Computed values

Formula, Symmetry, Case, experiment, Functional, Result
orthorhombic GeSiH₂Cl₆, Pmn2₁, -, -, PBE0, theoretical Eg^dir 7.45 eV; crystal density 1.57 g cm⁻³
monoclinic CsCu₂AuTe₂ (cesium copper gold telluride), C2/m, -, -, HSE06 hybrid DFT, theoretical Eg^dir 1.01 eV
tetragonal NaRbH₂S₂, I4/m, -, -, HSE06 hybrid DFT, theoretical Eg^dir 4.43 eV; crystal density 2.22 g cm⁻³; decomposition energy (negative if stable) 21 meV per atom
triclinic Li₄Ag₂F₁₁ (lithium silver fluoride), P1, -, -, r2SCAN meta-GGA, theoretical Eg^dir 0.37 eV
monoclinic Rb₂SiOS₂, C2/m, -, -, HSEsol, theoretical Eg^dir 4.50 eV; crystal density 2.88 g cm⁻³; decomposition energy (negative if stable) 44 meV per atom
trigonal LiPF₆, P3̄1c, -, LiPF6 (R-3): density = 2.84 g/cm³, r2SCAN0, theoretical Eg^dir 12.59 eV; crystal density 3.16 g cm⁻³; decomposition energy (negative if stable) 12 meV per atom
LuSF, R-3m, -, -, DFT (PBE), theoretical Eg^dir 3.35 eV
orthorhombic TlYZrS₆ (thallium yttrium zirconium sulfide), Pmmm, -, -, HSE06 hybrid DFT, theoretical Eg^dir 1.10 eV
OsVF8, P-1, -, -, r2SCAN+U, theoretical Eg^dir 0.59 eV
BiMg2VO6, Cmcm, -, -, HSE06 hybrid DFT, theoretical Eg^dir 4.69 eV
tetragonal Li₂HgCl₄ (lithium mercury chloride), I4̄, -, -, HSEsol, theoretical Eg^dir 4.41 eV; crystal density 3.44 g cm⁻³; decomposition energy (negative if stable) 33 meV per atom
LaAl(BO3)2, C2, no spin, -, r2SCAN+rVV10, theoretical Eg^dir 5.43 eV
K4Nb2S11, C2, -, -, HSE06 hybrid DFT, theoretical Eg^dir 2.46 eV
Lu2Bi2O5Br2, P-4m2, -, -, r2SCANh, theoretical Eg^dir 3.38 eV; crystal density 8.19 g cm⁻³; decomposition energy (negative if stable) 133 meV per atom
MnO(OH), Fdd2, -, -, r2SCAN+U, theoretical Eg^dir 1.82 eV
triclinic SbCl₃F₆, P1̄, -, -, r2SCAN+D4, theoretical Eg^dir 2.58 eV